Computed values

antipolar Pbca ZrO₂ (211) slab in vacuum (5 cation layers), planes indexed using lattice constants 10.1, 5.3, 5.1 Å, after adsorption of 8 H₂O on each face of the 91 Å² cell by r2SCAN+rVV10 (remark: not checked against measurements) -> average Bader charge on surface H₂O species coordinated to 1 metal atom 0.00 e